Ag₂Au₂SnPbO₄ (space group C2), +0.5% biaxial strain in the (001) plane
functional: GGA-PBEsol
volume: 16.8 Å³ per atom

CsRbHOBr (space group P1), on the lattice of CsRbHOCl
functional: HSE06+BSE
binding energy of the lowest direct exciton: 0.741 eV
energy of the lowest bright exciton: 4.142 eV
refractive index at 589 nm with excitons: 1.775